Calculated properties

Q: What does a dielectric-dependent hybrid + spin-orbit coupling give for the β-(InₓGa₁₋ₓ)₂O₃ (x = 0.125)/β-Ga₂O₃ heterojunction on β-Ga₂O₃(010) (remark: this method failed a lab check: barrier for holes)?
A: The ΔEv (β-In₀.₂₅Ga₁.₇₅O₃ relative to β-Ga₂O₃) is -0.043 eV.